Simulation summary

HSEsol gives HfZrO [P2_1/c, No. 14] a DOS within ~0.4 eV of EF of 0.251 states/eV per atom. MGGAC predicts that TiFeAs [P-62m, No. 189] has a DOS within ~0.4 eV of EF of 0.663 states/eV per atom. OFR2 predicts that a neutral missing selenium atom (site 1 of 3) in La8As3Se5 [R-3m, No. 166] (supercell size: 32 atoms) has a DOS within ~0.4 eV of EF of 0.536 states/eV per atom. PBEsol gives Nb substituting for Zr in CaY2ZrP4 [P2/m] (1 in 4) a DOS within ~0.4 eV of EF of 0.196 states/eV per atom. HSE06 gives a molybdenum atom occupying a zirconium lattice site (site 1 of 2) in ScHfZr6 [P-6m2, No. 187] (1 in every 18 substituted) a DOS within ~0.4 eV of EF of 0.638 states/eV per atom. LDA predicts that a zirconium atom occupying a hafnium lattice site in CaHf2Ir2 [I4/mmm, No. 139] (1 in every 10 substituted) has a DOS within ~0.4 eV of EF of 0.609 states/eV per atom. r²SCAN gives a neutral Ga-on-Cu antisite in Ti2Co2Cu2GaAl [P-4m2] (32-atom cell) a DOS within ~0.4 eV of EF of 0.681 states/eV per atom. HSE06 gives Sr3LaTaAl3O12 [Amm2] a DOS within ~0.4 eV of EF of 0.306 states/eV per atom. LDA gives a neutral C interstitial in Co8Ni [I4/mmm] (27-atom cell) a DOS within ~0.4 eV of EF of 1.223 states/eV per atom, a near-EF spin polarization of -41.10 %, a net magnetic moment of the simulation cell (spin only) of 37.05 μB and a maximum local spin moment of 1.653 μB. r2SCAN+D3(BJ) predicts that Hf5In3 [Cmmm, No. 65] has a DOS within ~0.4 eV of EF of 0.739 states/eV per atom. PBEsol gives a zinc atom occupying an aluminum lattice site (site 3 of 3) in Y2RhAl8 [P4/mmm, No. 123] (12.5% Zn-doped) a DOS within ~0.4 eV of EF of 0.296 states/eV per atom. r2SCAN+rVV10 predicts that a neutral missing nickel atom in Rh2NiInC [P4/mmm, No. 123] (supercell size: 30 atoms) has a DOS within ~0.4 eV of EF of 0.467 states/eV per atom. mBEEF predicts that a neutral Y vacancy in Y3PdZn3Ge2 [P31m] (54-atom cell) has a DOS within ~0.4 eV of EF of 0.388 states/eV per atom. SOGGA predicts that a neutral missing carbon atom (site 6 of 8) in TaSiC2 [R3m, No. 160] (supercell size: 48 atoms) has a DOS within ~0.4 eV of EF of 0.280 states/eV per atom. WC predicts that a manganese atom occupying a chromium lattice site in CrTaC2 [R-3m, No. 166] (25% Mn-doped) has a DOS within ~0.4 eV of EF of 0.511 states/eV per atom, a near-EF spin polarization of 21.12 %, a net magnetic moment of the simulation cell (spin only) of 6.613 μB and a maximum local spin moment of 1.958 μB. MS-PBEl predicts that V8Ga2C3N3 [P-3m1, No. 164] has a DOS within ~0.4 eV of EF of 0.608 states/eV per atom. HSE06 predicts that a neutral missing aluminum atom in Sr5Ga2Al3Sn [P-6m2, No. 187] (supercell size: 33 atoms) has a DOS within ~0.4 eV of EF of 0.255 states/eV per atom. HSE06 gives a neutral missing gallium atom (next to 6 Ga) in Zn3Ga5 [R-3m, No. 166] (supercell size: 32 atoms) a DOS within ~0.4 eV of EF of 0.304 states/eV per atom. HSE12s predicts that Mg2RhAu [P4/mmm, No. 123] has a DOS within ~0.4 eV of EF of 0.231 states/eV per atom. optPBE-vdW gives PdZn3 [I4/mmm] a DOS within ~0.4 eV of EF of 0.233 states/eV per atom. HSE06 gives a sodium atom occupying an iridium lattice site in D019 WIr3 (1 in every 18 substituted) a DOS within ~0.4 eV of EF of 0.420 states/eV per atom. HSE06 predicts that Lu6IrTe2 [P-62m, No. 189] has a DOS within ~0.4 eV of EF of 0.665 states/eV per atom and a highest Γ-point phonon frequency of the simulation cell of 135.1 cm^-1. r²SCAN predicts that an aluminum atom occupying a germanium lattice site (site 1 of 4) in ordered Zr2.5Ti2.5Ge3 [Amm2, No. 38] (1 in every 12 substituted) has a DOS within ~0.4 eV of EF of 0.584 states/eV per atom. r2SCAN+rVV10 gives an indium atom occupying a germanium lattice site in Hf2Ge [I4/mcm, No. 140] (1 in every 8 substituted) a DOS within ~0.4 eV of EF of 0.451 states/eV per atom.